According to r2SCAN+D4, orthorhombic ClGeSb (Pnnm) has a computed Eg of 1.4 eV.
According to r2SCAN+rVV10, tetragonal AuCl (P42/ncm) has a V/N of 24 Å3/atom.
At the evGW0 level, Na2O (Fm-3m) shows a computed Eg of 4.4 eV.
At the Boltzmann equation in PET-MAD, on a structure that the potential relaxed and DFT didn't level, tetragonal Br2Zn (I-42d) (temperature: 300) shows a mean phonon thermal conductivity κph at 300 K from the Peierls-Boltzmann equation with a learned interatomic potential of 0.95 W/mK, a κph at 300 K along the most thermally conductive direction, from the BTE using a machine learning potential (MLP) of 1.19 W/mK, a lattice thermal conductivity along the least conductive direction at 300 K (BTE, machine-learned potential) of 0.83 W/mK, a highest-to-lowest directional ratio of lattice thermal conductivity κl at 300 K obtained by solving the BTE with a machine learning potential (MLP) of 1.43, a mean phonon thermal conductivity κph at 300 K for isotopically pure material (Boltzmann transport, machine-learned force field) of 0.96 W/mK and a MLIP-BTE average phonon linewidth normalized by frequency at 300 K of 2.7 %.
At the DFT-r2SCAN level, cubic Ba2O6PbSn (Fm-3m) shows a heat of formation of -2.2 eV/atom.
At the DFT-r2SCAN level, KCdSb (P63/mmc) shows a computed Eg of 0.5 eV.
According to DFT-r2SCAN, tetragonal Cu6Se8TaV (P-4m2) has a heat of formation of -0.6 eV/atom.
According to DFT-HSE06, TlTaF6 (R-3) has an optical permittivity ε_opt of 2.24, a min. optical phonon freq. (Γ point) of 27 cm⁻¹ and a highest zone-centre vibrational frequency including the LO shift of 693 cm⁻¹.
At the PBEsol+DMFT at 600 K with a fixed double counting, paramagnetic level, tetragonal Al2CoMn (P4/mmm) (double counting: fixed, kelvin: 600) shows an Eg (DMFT, paramagnetic) of 0.0 eV, a largest long-time local moment (z component, paramagnetic DMFT) of 2.4 μB and a largest equal-time local moment ⟨m_z²⟩^(1/2) from dynamical mean-field theory (DMFT) of 2.87 μB.
According to DFT-PBEsol, orthorhombic CaCsLaTe3 (Cmcm) (element: Cs) has a minimum PBEsol frequency across phonons at cell-doubling wavevectors and optical phonons at the Brillouin-zone center of 11 cm⁻¹.
According to r2SCAN+rVV10, tetragonal Br4CaI2In4 (P4/mnc) has a heat of formation of -1.0 eV/atom.
According to DFT-r2SCAN, rhombohedral AgBe3LuS5 (R3m) has a heat of formation of -1.3 eV/atom.
At the LAK level, monoclinic GaMg4NaP4 (C2/m) shows a net magnetization of 0.0 μ_B/atom.
According to DFT-r2SCAN, 2H-LiNbSe2 (P63/mmc) has a heat of formation of -1.2 eV/atom.
At the DFT-r2SCAN level, tetragonal AsCe2NO (I-4m2) shows a net magnetization of 0.0 μ_B/atom.
According to DFT-r2SCAN, tetragonal Ni4P2Y (P42/mnm) has a solar absorptivity of a planar surface of 43 %, a plasmonic quality factor −ε1/ε2 at 633 nm of 0.24, a reflectance (633 nm) of 53 %, a polarised reflectance contrast ΔR at 633 nm of 10 points, a median-to-maximum ratio of the plasma frequencies along the three principal axes of 0.81 and a visible light transmittance of a film 10 nm thick of 36 %.
According to DFT (LDA), half-Heusler MgPtSn has a V/N of 20 Å3/atom.
According to r2SCAN+D4, ScOBr (Pmmn) (gap: own, wavelength: 589, thickness: 500) has a birefringence (λ = 589 nm) of 0.235 and an Abbe value of 20.2.
According to r2SCAN+rVV10, orthorhombic NbO4Sr2 (Pbam) (remark: the magnetic order is undecided) has a net magnetization of 0.1 μ_B/atom.
At the DFT-HSE06 level, cubic HLi (Fm-3m) shows a computed Eg (direct) of 3.99 eV.
According to G0W0 with spin-orbit coupling, tetragonal AgFSrTe (P4/nmm) has a computed Eg of 2.4 eV.
At the DFT-r2SCAN level, monoclinic BPt3 (Cm) shows a net magnetization of 0.0 μ_B/atom.
At the r2SCAN+rVV10 level, orthorhombic Hg6SrTe (Cmcm) (wavelength: 633, thickness: 10) shows a smallest principal plasma frequency ħω_p of 0.74 eV, a reflectance (633 nm) of 47 %, a plasmonic quality factor −ε1/ε2 at 633 nm of 0.00, a lightness in CIE L*a*b* colour space of 78, a redness (a*) of -3 and a b* value of -6.
According to DFT-PBEsol, orthorhombic MgO4Te (Cmmm) (compare: structure) has a PBEsol equilibrium volume of 11.22 Å3/atom and a PBEsol formation energy of -1.646 eV/atom.